DFT results

electron-attachment-induced OH loss from gas-phase ZrCl(OH) giving ZrCl⁻ by CCSD(T)//ωB97X-D3(BJ) (remark: not checked against measurements; a ground state's spin is unsure) => thermochemical reaction threshold ΔE(0 K) 4.55 eV
the gas-phase dissociative electron attachment e⁻ + nPrSH → nPr + SH⁻, parent molecule: 1-propanethiol by ωB97M-V//ωB97X-D3(BJ) (remark: not checked against measurements) => thermochemical reaction threshold ΔE(0 K) 0.89 eV